{"formula": "FeLa2O6Ti", "sg": "P4/mmm", "xc": "PET-OMat-S (machine-learned potential)", "remark": "without LO-TO splitting", "highest phonon wavenumber at q = 0 (without LO–TO splitting) [cm⁻¹]": 665}
{"formula": "Mn2AlSb", "sg": "P21", "case": "+1% uniaxial strain along [001]", "xc": "GGA-PBE", "total magnetic moment per atom [Bohr magnetons per atom]": 1.05}
{"formula": "Ga3PSb2", "sg": "Imm2", "xc": "SevenNet-l3i5 (machine-learned potential)", "V/N [Å³/atom]": 26.3}
{"formula": "CuScBr4", "sg": "C2/m", "xc": "PBE+D3(BJ)", "hole effective mass (harmonic mean over directions) [m₀]": 1.394}